When the etch step (*N)2SiF2 + HF(g) → (*N)SiF3 + *NH (HF breaking the Si-N back bond, with a neighbouring group of the surface as the proton's relay; once the site has reacted with 1 HF) on amorphous Si3N4 with 4.3 NH2 and 4.3 NH per nm² (at the Si that starts bonded to F at 1.59, F at 1.60, N at 1.72 and N at 1.73 Å, whose 1.73 Å bond breaks, 1.16 nm² cell) is calculated with r²SCAN+rVV10 (remark: not checked against measurements; one patch of a glass that a learned potential made; one site of one small amorphous model; the surface is metastable, as it has a lower form), the E_ads of the reactant (negative if bound) is -0.83 eV and the ΔEr for the best of the sites examined (separated reactants to product) is -1.49 eV.
We ran rev-vdW-DF2//r²SCAN+rVV10 on the reaction BH3 → BH2* + H* (dissociative adsorption) on bare Al(111) (1.10 nm² cell) (remark: not checked against measurements) and found that its reactant adsorption energy (negative if bound) is -1.46 eV and its energy of the product relative to the separated reactants is -0.66 eV.
We ran RPBE//r²SCAN+rVV10 on the etch step (*Ge)2GeF2 + HCl(g) → (*Ge)GeClF2 + *GeH (HCl breaking the Ge-Ge back bond; once the site has reacted with 1 HF) on H/Ge(111) at a coverage of one H on every top-layer Ge atom (1.25 nm² cell) (remark: not checked against measurements) and found that its E_ads of the reactant (negative if bound) is -0.05 eV and its E(product) − E(separated reactants) is 0.29 eV.
When the reaction O-H* + SiMeCl3 → O-SiMeCl2* + HCl (first ligand exchange) on monoclinic HfO₂(-111) hydroxylated to 2.3 terminal OH/nm² and 2.3 bridging OH/nm² (1.31 nm² cell) is calculated with r²SCAN+rVV10 (remark: not checked against measurements; that state lies past the path's highest saddle), the E_ads before reaction (negative = bound) is -1.34 eV.
We ran RPBE//r²SCAN+rVV10 on the etch step (*O)SiF3 + Cl(g) → *O• + SiClF3(g) (Cl• breaking the last Si-O back bond, from the Si side; once the site has reacted with 2 HF) on amorphous SiO₂ with 4.1 F/nm² (at a site where one Si atom starts bonded to F at 1.56, F at 1.57, F at 1.57, O at 1.60 Å, 1.45 nm² cell) (remark: not checked against measurements; one patch of a glass that a learned potential made; one site of one small amorphous model; the surface is metastable, as it has a lower form; without the halogen atom's spin-orbit coupling) and found that its reactant adsorption energy before reaction (negative means binding) is 0.18 eV, its reaction energy from the separated reactants to the separated products is 0.63 eV and its reaction energy with products still adsorbed, relative to the separated reactants is 0.98 eV.
When the reaction OH* + N2H4 → NHNH2* + H2O (surface group's replacement) on hydroxylated anatase TiO₂(001), OH_t density = 4.7 nm⁻² (t = terminal) (1.28 nm² cell) is calculated with HSE06-D3(BJ)//r²SCAN+rVV10 (remark: not checked against measurements), the reactant adsorption energy (negative if bound) is -0.82 eV, the reaction energy from separated reactants to separated products is 0.34 eV, the E_rxn at the most stable site found (separated products vs. separated reactants) is -0.04 eV, the energy change from separated reactants to products still adsorbed on the surface is -0.17 eV and the energy needed to release the adsorbed product into the gas phase is 0.51 eV.
When the etch step (*Si)2(*SiF)SiF + HF(g) → (*Si)2SiF2 + *SiHF (HF breaking the Si-Si dimer bond) on Si(100)-(2×1), with one F on each dimer atom (1.18 nm² cell) is calculated with rev-vdW-DF2//r²SCAN+rVV10 (remark: not checked against measurements), the reactant adsorption energy before reaction (negative means binding) is -0.34 eV.
When the reaction O-H* + Hf(NMe2)4 → O-Hf(NMe2)3* + HNMe2 (first ligand exchange) on hydroxylated wurtzite-structure ZnO(10-10) slab with 3.0 on-top OH, 3.0 bridging OH and 3.0 H₂O per nm² (1.34 nm² cell) is calculated with HSE06-D3(BJ)//r²SCAN+rVV10 (remark: not checked against measurements), the reactant adsorption energy (negative if bound) is -1.50 eV, the reaction energy from separated reactants to separated products is -1.73 eV, the E_rxn at the most stable site found (separated products vs. separated reactants) is -1.78 eV and the energy change from separated reactants to products still adsorbed on the surface is -1.64 eV.